CH2CHCHO adsorbate on Cu(111) / rev-vdW-DF2 / shortest bond from adsorbate C to surface Cu: 2.06 Å / shortest bond from adsorbate O to surface Cu: 2.11 Å / longest C-H bond length within the adsorbate: 1.10 Å / longest C-C bond length within the adsorbate: 1.44 Å / C-O bond length within the adsorbate: 1.33 Å